Calculated properties

| Compound | Symmetry | Theory | Remark | Compression modulus [GPa] |
|---|---|---|---|---|
| La₅P₄Sb | C2/m, #12 | PET-OMAD-S (machine-learned potential) | - | 65 |
| FePt4 | I4/m | MACE-MPA-0 (machine-learned potential) | - | 242 |
| Li₂TeF₆ | P312, #149 | SevenNet-l3i5 (machine-learned potential) | - | 33 |
| Sn₄MnTe₅ | I4, #79 | PET-OMat-S (machine-learned potential) | not the ground state | 33 |
| Sc5Ru | P-1 | PET-OMat-S (machine-learned potential) | - | 61 |
| Ca₂SrTe₃ | Immm, #71 | vdW-DF3-opt2 | - | 39 |
| Ni₂PtFe₂Mn | P4mm, #99 | PBEsol | not the ground state | 189 |
| CaBaAsP | P3m1, #156 | HSE06 | - | 44 |
| Mg2Al2S3Te2 | P-3m1 | PET-MAD-S 1.6+D3(BJ) (machine-learned potential) | - | 37 |
| Cu₅Pt₄Co | P1̄, #2 | MACE-MPA-0 (machine-learned potential) | - | 177 |
| InZn₂Au₂ | P4/mbm, #127 | PET-OMat-S (machine-learned potential) | - | 81 |
| WTa₂ZrC₄ | I4̄m2, #119 | PBEsol | - | 327 |
| BiAg₂O₃ | Pc, #7 | r2SCAN | - | 109 |
| Co₂NbTa₃Si₄ | C2, #5 | PBEsol | doubtful: it relaxed to a cell whose proportions differ from the given one's by over 8% | 234 |
| AlZnRhIr | F4̄3m, #216 | optB88-vdW | - | 199 |
| IrRu₂Hf₃ | P4/mmm, #123 | PBEsol | - | 215 |
| Co₃TaSc₂ | P4/mmm, #123 | PBEsol | - | 142 |
| Pt₂Ni₂Rh₃ | Cmcm, #63 | PET-OMat-S (machine-learned potential) | - | 221 |
| Hf₄Se | I4̄2d, #122 | PBEsol | - | 123 |
| Zn₃HgSeTe₃ | R3m, #160 | PBEsol | - | 50 |
| Bi₆Sb₄SeS | C2/m, #12 | r2SCAN | - | 58 |
| AlFe₃V₂ | P4/mmm, #123 | PBEsol | - | 229 |
| Cu₂GeSeTe₂ | Imm2, #44 | PET-OMat-S (machine-learned potential) | - | 52 |
| Mg2GeSi2O8 | C2/m | rigid-ion Morse (force field) | - | 137 |